Calculated properties

Formula & Symmetry & Case & Functional & Remark & Result \\
\hline
Ti2ZrMoC4 & R3m & Sc atom occupying a Zr lattice site (Sc_Zr), 1 of 4 replaced & DFT-PBEsol & - & DOS within ~0.4 eV of EF 0.268 states/eV per atom \\
Pd3NiSe6 & R3 & neutral Pd vacancy (site 3 of 3), 30-atom cell & HSE12s & - & DOS within ~0.4 eV of EF 0.419 states/eV per atom \\
TiPd2 & I4/mmm & Au substituting for Ti, 20% Au & HSE12s & - & DOS within ~0.4 eV of EF 0.491 states/eV per atom \\
RhCoZnAl & F-43m & neutral Al vacancy, 32-atom cell & DFT-PBEsol & - & DOS within ~0.4 eV of EF 0.924 states/eV per atom; degree of spin polarisation around EF -17.43 %; total magnetic moment per cell 1.354 μB; maximum spin magnetic moment on a single atom 0.402 μB \\
alpha-SnO & P4/nmm & C substituting for O, 1 in 16 & OFR2 & doubtful: the average over energy may be far from the value at the Fermi level itself, and can even change the other way & DOS within ~0.4 eV of EF 0.116 states/eV per atom \\
Cu2AgSn3Sb3 & R3 & - & DFT (LDA) & - & DOS within ~0.4 eV of EF 0.444 states/eV per atom \\
Y2Ir3Ga & P6_3/mmc & - & BEEF-vdW & - & DOS within ~0.4 eV of EF 0.613 states/eV per atom \\
Pt5Ag6 & Cm & neutral Ag vacancy (site 6 of 6), 33-atom cell & DFT-r2SCAN & - & DOS within ~0.4 eV of EF 0.525 states/eV per atom \\
Co7Ag5Cu2 & P3m1 & Au atom occupying a Cu lattice site (Au_Cu) (site 1 of 2), dopant: Au, 25% & DFT-PBEsol & - & DOS within ~0.4 eV of EF 0.767 states/eV per atom; degree of spin polarisation around EF -56.78 %; total magnetic moment per cell 23.37 μB; maximum spin magnetic moment on a single atom 1.755 μB \\
CrB-type tantalum monoboride & - & - & optB86b-vdW & - & DOS within ~0.4 eV of EF 0.212 states/eV per atom \\
fluorite-type CoSi2 & Fm-3m & Mg substituting for Si, 1 in 16 & DFT (LDA) & - & DOS within ~0.4 eV of EF 0.434 states/eV per atom \\
V3Se & Pm-3n & - & DFT-HSE06 & - & DOS within ~0.4 eV of EF 0.422 states/eV per atom \\
Ag2GaS3 & Cc & As atom occupying a S lattice site (As_S) (site 3 of 3), 1 of 24 replaced & TM & - & DOS within ~0.4 eV of EF 0.536 states/eV per atom \\
ScMnFe4 & F-43m & Ru atom occupying a Fe lattice site (Ru_Fe), 1 of 16 replaced & DFT-HSE06 & - & DOS within ~0.4 eV of EF 0.626 states/eV per atom; degree of spin polarisation around EF -53.32 %; total magnetic moment per cell 56.39 μB; maximum spin magnetic moment on a single atom 4.226 μB \\
Ti3VSi2Ge2 & Pmmm & neutral Ti vacancy (Vac_Ti) (site 3 of 3), 32-site supercell & DFT (LDA) & - & DOS within ~0.4 eV of EF 0.709 states/eV per atom \\
ScRh2CoB & P4/mmm & Mn atom occupying a Rh lattice site (Mn_Rh), 1 of 12 replaced & DFT-r2SCAN & - & DOS within ~0.4 eV of EF 0.299 states/eV per atom; degree of spin polarisation around EF -59.97 %; total magnetic moment per cell 8.105 μB; maximum spin magnetic moment on a single atom 2.573 μB \\
MgPd14In & P4/mmm & neutral interstitial O atom (O_i), 32-site supercell & GAM & - & DOS within ~0.4 eV of EF 1.207 states/eV per atom \\
WTiSn2S8 & C2/m & - & DFT-HSE06 & - & DOS within ~0.4 eV of EF 0.309 states/eV per atom \\
HfWTi2C4 & R-3m & P atom occupying a C lattice site (P_C) (next to 3 Hf and 3 Ti), 1 of 16 replaced & DFT-PBEsol & doubtful: the cells may differ in a second way, such as a distortion that only some of them made, so their differences needn't come from the stated change & DOS within ~0.4 eV of EF 0.248 states/eV per atom \\
La4CuZn & P4/mmm & neutral Cu antisite on the Zn site (Cu_Zn), 24-site supercell & SG4 & - & DOS within ~0.4 eV of EF 1.309 states/eV per atom \\
Ta2TiC3 & P-3m1 & Cl atom occupying a C lattice site (Cl_C) (site 4 of 4), 1 of 24 replaced & DFT-PBEsol & - & DOS within ~0.4 eV of EF 0.261 states/eV per atom \\
Nb2Mo2AlC3 & P6_3/mmc & W atom occupying a Mo lattice site (W_Mo), dopant: W, 25% & DFT-HSE06 & - & DOS within ~0.4 eV of EF 0.357 states/eV per atom \\
CdO & Fm-3m & - & DFT (LDA) & - & DOS within ~0.4 eV of EF 0.285 states/eV per atom \\
SrPdAgGe2 & I-4m2 & Co atom occupying a Pd lattice site (Co_Pd), 1 of 5 replaced & SOGGA & - & DOS within ~0.4 eV of EF 0.516 states/eV per atom; degree of spin polarisation around EF -10.22 %; total magnetic moment per cell 1.153 μB; maximum spin magnetic moment on a single atom 1.178 μB \\
Nb6WPt & I4/mmm & neutral Pt antisite on the W site (Pt_W), 32-site supercell & DFT-HSE06 & - & DOS within ~0.4 eV of EF 0.643 states/eV per atom \\
MgZr5ScSn & Amm2 & - & DFT (LDA) & - & DOS within ~0.4 eV of EF 0.988 states/eV per atom; E_mix (ref. MgZr6Sn and MgSc6Sn, both P-6m2) 9.900 meV atom⁻¹ \\
Nb3GaC & Cmcm & Hf substituting for Nb (14-fold site), 1 in 18 & DFT-PBEsol & - & DOS within ~0.4 eV of EF 0.459 states/eV per atom \\
AgInS2 & Pmn21 & Te substituting for S (next to 1 Ag and 3 In), 1 in 16 & DFT-r2SCAN & - & DOS within ~0.4 eV of EF 0.052 states/eV per atom \\
Rh3In4 & R-3m & neutral In interstitial, 28-atom cell & DFT-HSE06 & - & DOS within ~0.4 eV of EF 0.264 states/eV per atom \\
Sc4AsS2 & Cmcm & - & vdW-DF2 & - & DOS within ~0.4 eV of EF 0.638 states/eV per atom \\
Mg20NiRh15Bi4 & I4mm & - & optB86b-vdW & - & DOS within ~0.4 eV of EF 0.529 states/eV per atom \\
Rh2NiAl3 & P4/mmm & - & DFT (LDA) & - & DOS within ~0.4 eV of EF 0.377 states/eV per atom \\